[DFT (r2SCAN)] low-density amorphous InGaZnO4 (5.53 g/cm³), O atom (bonded to 4 In; 3.82 Å from the defect) at interstitial H (charge -1; as a hydroxyl; nearest metals Zn at 2.4 Å, Ga at 2.5 Å, In at 2.5 Å, In at 2.8 Å and Ga at 3.2 Å) (remark: such values missed their lab check; a learned potential made the glass; metals trap two of the electrons, and in HSE06 such forms are almost never as stable as charge +1; includes a lasting rearrangement of the glass): C_Q(¹⁷O) = -3.62 MHz, asymmetry parameter η of the electric field gradient tensor = 0.14